Simulation summary

We ran DFT (LDA) on the (100) surface of Zn2SiO4 (space group I-42m) (7.1 Å film) and found that its EA is 5.49 eV.
When a neutral Zn vacancy (site 5 of 6) in Zn2STe (space group Cm) (36-atom cell) is calculated with DFT-HSE06 (remark: doubtful), the net μ_spin per cell is 0.498 μ_B and the largest single-site spin moment (m_max) is 0.052 μ_B.
When a Cu-for-Ti substitution in TiS (titanium monosulfide) (space group P-6m2, #187) (substituted fraction x = 1/18) is calculated with DFT-r2SCAN, the a is 3.279 Å, the c-axis lattice parameter is 3.204 Å, the average nearest-neighbor distance at the 6-coordinate dopant site is 2.531 Å and the per-atom volume change ΔV/V_0 is 0.558 %.
We ran DFT-HSE06 on Mo2IrCo intermetallic (space group P4/mmm, #123) and found that its calculated band gap is 0.00 eV.
When Ag substituting for Pt (site 3 of 3) in IrPt3Si4 (space group Pm) (16.7% Ag) is calculated with DFT-HSE06, the DOS within ~0.4 eV of E_F is 0.178 states/eV per atom.
We ran r2SCAN+D3(BJ)-ATM on a (11-20)-oriented surface of zirconium vanadium indium carbide Zr3VIn2C2 (space group P3m1, #156) (t_film = 8.1 Å) and found that its vacuum work function is 3.24 eV.
We ran rVV10 on a free-standing 2D crystal of PtSnS3Se (space group Cm, #8) (1-layer slab) (remark: doubtful) and found that its EA is 4.99 eV.
When Ir substituting for Ti in ilmenite-type ZnTiO3 (space group R-3) (25% Ir) is calculated with DFT-PBEsol, the net μ_spin per cell is 1 μ_B and the largest single-site spin moment (m_max) is 0.474 μ_B.
When neutral antisite Si on the Au sublattice (site 4 of 4) in calcium gold silicide Ca3Au8Si3 (space group P-1, #2) (28 atoms/cell) is calculated with DFT-PBEsol, the average outward displacement of the defect's nearest neighbors is -0.028 Å and the largest host-atom relaxation distance is 0.142 Å.
We ran optB88-vdW on the (11-20) surface of TiVN (space group P3m1) (7.2 Å film) (remark: doubtful: it includes the strain energy of another functional's geometry) and found that its surface energy per unit area is 3.07 J m-2.
We ran BEEF-vdW on a Hg-for-Al substitution (site 1 of 2) in aluminum zirconium carbide Al4Zr2C5 (space group R-3m, #166) (25% Hg doping) and found that its DOS within ~0.4 eV of E_F is 0.208 states/eV per atom.
We ran DFT-PBEsol on the nickel palladium germanide NiPd3Ge4 (space group Cc, #9) and found that its enthalpy of formation is -0.45 eV atom⁻¹.
When a neutral vacant Br site (4-fold site) in lithium iron bromide Li2FeBr4 (space group Cmmm, #65) (28 atoms/cell) is calculated with DFT-HSE06, the calculated energy gap between occupied and unoccupied states is 0.205 eV, the net μ_spin per cell is 15 μ_B and the largest single-site spin moment (m_max) is 3.556 μ_B.
When O substituting for As in NiAs-type AlAs (space group P63/mmc) (1 in 18) is calculated with SOGGA (remark: doubtful: it includes the strain energy of another functional's geometry), the energy of substitution is -2.54 eV.
When Be substituting for Ge in orthorhombic MgGeN2 (space group Pna21) (1 in 8) is calculated with MS2 (remark: doubtful: it includes the strain energy of another functional's geometry), the energy of substitution is 2.56 eV.
When a neutral O interstitial in ScZrSi (space group P4/nmm) (24-atom cell, from the pure elements) is calculated with DFT-PBEsol, the energy of formation is -4.69 eV.
When a Sb-for-As substitution (site 3 of 6) in Ga7InP2As6 (space group Cm, #8) (substituted fraction x = 1/12) is calculated with M06-SX, the calculated largest energy gap near the Fermi level is 1.213 eV and the calculated energy gap between occupied and unoccupied states is 1.213 eV.
When a neutral vacant Ti site (site 2 of 4) in tungsten titanium chromium carbide WTi8CrC10 (space group C2/m, #12) (40 atoms/cell) is calculated with r2SCAN+rVV10, the DOS within ~0.4 eV of E_F is 0.280 states/eV per atom, the spin polarization near the Fermi level is 11.21 %, the net μ_spin per cell is 3.608 μ_B and the largest single-site spin moment (m_max) is 2.029 μ_B.
When the scandium copper selenide ScCuSe2 (space group P-3m1, #164) is calculated with MACE-MPA-0 (machine-learned potential), the elastic stiffness coefficient c11 is 109.2 GPa, the elastic stiffness coefficient c12 is 53.08 GPa, the elastic stiffness coefficient c13 is 45.79 GPa, the elastic stiffness coefficient c33 is 140.1 GPa and the elastic stiffness coefficient c44 is 4.88 GPa.
When Mg3V2O8 (magnesium orthovanadate) (space group Cmce, #64) is calculated with DFT-HSE06, the calculated largest energy gap near the Fermi level is 4.951 eV and the calculated energy gap between occupied and unoccupied states is 4.951 eV. When it is measured, the optical gap is 3.85 eV (fundamental absorption boundary, optical absorption).
When an Au-for-Mg substitution in magnesium cadmium sulfide MgCdS2 (space group P-4m2, #115) (substituted fraction x = 1/8) is calculated with DFT-HSE06, the energy of substitution is 4.37 eV.
We ran optB86b-vdW on a (11-20)-oriented surface of tin germanide SnGe3 (space group R3m, #160) (slab thickness 8.3 Å, H-passivated) (remark: doubtful: it includes the strain energy of another functional's geometry) and found that its surface energy referenced to the bulk and molecular H2 is 0.537 J m-2.
We ran DFT-PBEsol on a Fe-for-Cu substitution in Mg3Y2Cu intermetallic (space group R-3m, #166) (substituted fraction x = 1/4) and found that its energy of substitution is 1.07 eV.
When a Se-for-S substitution in calcium palladium sulfide CaPd3S4 (space group Pm-3n, #223) (substituted fraction x = 1/16) is calculated with DFT-r2SCAN, the a is 6.683 Å, the average nearest-neighbor distance at the 3-coordinate dopant site is 2.436 Å and the per-atom volume change ΔV/V_0 is 0.967 %.
When a (110)-oriented surface of TiRuRhZn intermetallic (space group P4mm, #99) (t_film = 6.5 Å) is calculated with DFT-HSE06, the DOS within ~0.2 eV of E_F is 0.450 states/eV per atom.
We ran PET-OMat-S (machine-learned potential) on a neutral vacant Si site (site 2 of 3) in lanthanum manganese iridium silicide La2MnIr3Si4 (space group P-4m2, #115) (pure-element reservoirs, 30-atom supercell) and found that its energy of formation is 1.99 eV.
We ran DFT-r2SCAN on a neutral vacant La site in lanthanum chromium iridium phosphide La2CrIr3P4 (space group P-4m2, #115) (30 atoms/cell) (remark: not the ground state) and found that its average outward displacement of the defect's nearest neighbors is -0.019 Å and its largest host-atom relaxation distance is 0.107 Å.
When the barium yttrium fluoride BaYF5 (space group Immm, #71) is calculated with r2SCAN50, the calculated band gap is 11.86 eV.
We ran DFT-r2SCAN on neutral antisite Te on the Sn sublattice in SnLa4PTe2 (space group P2/m, #10) (32 atoms/cell) and found that its DOS within ~0.4 eV of E_F is 0.405 states/eV per atom.
When a (100)-oriented surface of Ta2Au intermetallic (space group Fmmm, #69) (t_film = 9.1 Å) is calculated with DFT-r2SCAN, the DOS within ~0.2 eV of E_F is 0.878 states/eV per atom.
When the tantalum zinc chloride Ta2ZnCl6 (space group C2/m, #12) is calculated with HSE06+D3(BJ), the calculated band gap is 0.00 eV.
We ran mBEEF on the neutral K self-interstitial in potassium thallium gold telluride KTlAu2Te2 (space group P-3m1, #164) (24 atoms/cell) and found that its DOS within ~0.4 eV of E_F is 0.164 states/eV per atom.